1. beta-Ga2O3, carbon replacing gallium (C_Ga), tetrahedral Ga site, charge +1, C relaxed off the site, no free-carrier scattering, 1e20 defects/cm³: r2SCAN + T-matrix and Boltzmann transport (remark: this method missed its lab check on dopants that give free carriers; the defect's scattering is probably a little low) mean defect scattering rate of 1.5 THz phonons 3.5 ns⁻¹, mean defect scattering rate of 2 THz phonons 11 ns⁻¹, mean defect scattering rate of 3 THz phonons 64 ns⁻¹, mean defect scattering rate of 4 THz phonons 84 ns⁻¹, mean defect scattering rate of 6 THz phonons 120 ns⁻¹